With HSE06 hybrid DFT, we obtain for a Hf atom (bonded to 6 O at 2.00 to 2.33 Å; 2.1 Å from the defect's centre; 1.1 Å into the amorphous HfO2 from the SiO2/HfO2 interface nearest the channel's upper face) at an O vacancy (charge +2; 0.9 Å into the amorphous HfO2 from the SiO2/HfO2 interface nearest the channel's upper face) in a stack of HfO2/SiO2 on Si(110) (remark: one small model of the interface; includes a wider rearrangement of the stack) an intrinsic-atomic-orbital (IAO) charge of Hf (ground state) of 1.60 e.